DFT results

formula  case  functional  remark  Hf 4f7/2 core-level binding energy (CLBE, from the surface's pre-adsorption vacuum level, aligned to one measured peak) [eV]
fluorinated monoclinic HfO2(001), with 7.6 bridging F per nm²  surface Hf atom (bonded to 4 O and 2 F, and to O of the adsorbate; 1.0 Å below the adsorbate-free surface's top heavy atom) beside intact adsorbed acetic acid, coverage 0.95 per nm²  PBEsol ΔSCF on r2SCAN+rVV10 geometries  its lab check passed, but had no case like this; one of several forms of this termination; the surface is metastable, as it has a lower form; its calibration, in a metal, may not carry over; less sure for a transition metal in a compound  22.42